Computed values

Compound & Symmetry & Theory & Result \\
\hline
magnesium palladium zinc boride (Mg2Pd5ZnB2) & P4/mbm & DFT (r2SCAN) & mean Bader charge (Mg) 1.63 e; mean Bader charge (Pd) -0.69 e; mean Bader charge (Zn) 0.30 e; mean Bader charge (B) -0.06 e \\
lanthanum nickel gold germanide (LaNiAuGe2) & P4/nmm & DFT (r2SCAN) & mean Bader charge (La) 1.57 e; mean Bader charge (Ni) -0.46 e; mean Bader charge (Au) -0.67 e; mean Bader charge (Ge) -0.22 e \\
Ba3Ga5 intermetallic & P63/mmc & DFT (r2SCAN) & mean Bader charge (Ba) 1.08 e; mean Bader charge (Ga) -0.65 e \\
zinc tungsten nitride (Zn3WN4) & Pmn21 & DFT (r2SCAN) & mean Bader charge (Zn) 1.16 e; mean Bader charge (W) 2.49 e; mean Bader charge (N) -1.49 e \\
cesium silver plutonium selenide (CsAgPuSe3) & Cmcm & r²SCAN+rVV10 & mean Bader charge (Cs) 0.80 e; mean Bader charge (Ag) 0.19 e; mean Bader charge (Pu) 1.80 e; mean Bader charge (Se) -0.93 e \\
calcium cerium fluoride (CaCeF6) & Fm-3m & DFT (r2SCAN) & mean Bader charge (Ca) 1.72 e; mean Bader charge (Ce) 2.68 e; mean Bader charge (F) -0.73 e \\
Ba3GeO4 & Pmn21 & DFT (r2SCAN) & mean Bader charge (Ba) 1.52 e; mean Bader charge (Ge) 1.08 e; mean Bader charge (O) -1.41 e \\
Ca3Pd3Zn2 intermetallic & Cmcm & DFT (r2SCAN) & mean Bader charge (Ca) 1.36 e; mean Bader charge (Pd) -1.29 e; mean Bader charge (Zn) -0.11 e \\
BiAuIn4Se8 & R3m & r²SCAN+rVV10 & mean Bader charge (Bi) 1.16 e; mean Bader charge (Au) 0.08 e; mean Bader charge (In) 1.22 e; mean Bader charge (Se) -0.77 e \\
Ti3Ni4Zn2 & P-3m1 & DFT (r2SCAN) & mean Bader charge (Ti) 1.27 e; mean Bader charge (Ni) -0.84 e; mean Bader charge (Zn) -0.22 e \\
MgRh6Ga5 intermetallic & Immm & DFT (r2SCAN) & mean Bader charge (Mg) 1.62 e; mean Bader charge (Rh) -0.78 e; mean Bader charge (Ga) 0.62 e \\
sodium cobalt chromium fluoride (NaCo2CrF8) & Cmmm & r²SCAN+U & mean Bader charge (Na) 0.90 e; mean Bader charge (Co) 1.57 e; mean Bader charge (Cr) 2.08 e; mean Bader charge (F) -0.76 e \\
ScIrGa4 & Cmcm & DFT (r2SCAN) & mean Bader charge (Sc) 1.58 e; mean Bader charge (Ir) -1.63 e; mean Bader charge (Ga) 0.01 e \\
thallium mercury ruthenium chloride (TlHgRuCl6) & C2 & r²SCAN+rVV10 & mean Bader charge (Tl) 0.80 e; mean Bader charge (Hg) 0.90 e; mean Bader charge (Ru) 1.24 e; mean Bader charge (Cl) -0.49 e \\
La3CoGa3Sn2 & P-62m & DFT (r2SCAN) & mean Bader charge (La) 1.35 e; mean Bader charge (Co) -0.62 e; mean Bader charge (Ga) -0.35 e; mean Bader charge (Sn) -1.18 e \\
calcium gold phosphide (Ca6Au5P) & Immm & DFT (r2SCAN) & mean Bader charge (Ca) 1.40 e; mean Bader charge (Au) -1.31 e; mean Bader charge (P) -1.83 e \\
C10H10ClNO3 & P21 & r²SCAN+rVV10 & mean Bader charge (C) 0.39 e; mean Bader charge (H) 0.13 e; mean Bader charge (O) -1.20 e; mean Bader charge (N) -1.32 e; mean Bader charge (Cl) -0.25 e \\
Hf3As2 & Pnma & DFT (r2SCAN) & mean Bader charge (Hf) 1.21 e; mean Bader charge (As) -1.81 e \\
lithium lanthanum gadolinium fluoride (Li2LaGdF8) & I-4 & DFT (r2SCAN) & mean Bader charge (Li) 0.92 e; mean Bader charge (La) 2.38 e; mean Bader charge (Gd) 2.36 e; mean Bader charge (F) -0.82 e \\
cesium hypophosphite & Pnma & DFT (r2SCAN) & mean Bader charge (Cs) 0.90 e; mean Bader charge (H) -0.60 e; mean Bader charge (P) 3.43 e; mean Bader charge (O) -1.56 e \\
Cd3NpO6 & R-3 & r²SCAN+U & mean Bader charge (Cd) 1.36 e; mean Bader charge (Np) 2.81 e; mean Bader charge (O) -1.15 e \\
Ti2Pd2InBi intermetallic & I-42d & DFT (r2SCAN) & mean Bader charge (Ti) 1.43 e; mean Bader charge (Pd) -1.36 e; mean Bader charge (In) 0.09 e; mean Bader charge (Bi) -0.22 e \\
TiV12Mo6 intermetallic & P-1 & DFT (r2SCAN) & mean Bader charge (Ti) 0.95 e; mean Bader charge (V) 0.31 e; mean Bader charge (Mo) -0.78 e \\
La6RuIr2 & P21/c & DFT (r2SCAN) & mean Bader charge (La) 0.99 e; mean Bader charge (Ru) -1.75 e; mean Bader charge (Ir) -2.10 e \\
Co3Ni3Cu intermetallic & P63/m & DFT (r2SCAN) & mean Bader charge (Co) 0.14 e; mean Bader charge (Ni) -0.10 e; mean Bader charge (Cu) -0.11 e \\
lithium barium indium bromide (LiBaInBr4) & P21/m & r²SCAN+rVV10 & mean Bader charge (Li) 0.89 e; mean Bader charge (Ba) 1.58 e; mean Bader charge (In) 0.75 e; mean Bader charge (Br) -0.80 e \\
orthorhombic barium iodide & Pnma & r²SCAN+rVV10 & mean Bader charge (Ba) 1.52 e; mean Bader charge (I) -0.76 e \\
gadolinium copper germanide (Gd3Cu2Ge4) & C2/m & DFT (r2SCAN) & mean Bader charge (Gd) 1.56 e; mean Bader charge (Cu) -0.49 e; mean Bader charge (Ge) -0.93 e \\
calcium rhodium zinc silicide (CaRh3ZnSi) & P-6m2 & DFT (r2SCAN) & mean Bader charge (Ca) 1.45 e; mean Bader charge (Rh) -0.81 e; mean Bader charge (Zn) 0.21 e; mean Bader charge (Si) 0.78 e \\
KSb4F13 & I-4 & DFT (r2SCAN) & mean Bader charge (K) 0.93 e; mean Bader charge (Sb) 2.25 e; mean Bader charge (F) -0.76 e \\
BaAl2P4O14 & P-1 & DFT (r2SCAN) & mean Bader charge (Ba) 1.71 e; mean Bader charge (Al) 2.63 e; mean Bader charge (P) 3.90 e; mean Bader charge (O) -1.61 e \\
nickel silicide (Ni7Si3) & C2/m & DFT (r2SCAN) & mean Bader charge (Ni) -0.24 e; mean Bader charge (Si) 0.56 e \\